At the DFT-PBEsol level, La2Sc4InGaN8 (Cmmm) shows an average volume per atom of 13.2 Å³ per atom.
At the PET-OMat-S (machine-learned potential) level, FeSi-type RuGe (remark: without LO-TO splitting) shows a maximum zone-center phonon frequency (no LO-TO splitting) of 287 cm⁻¹.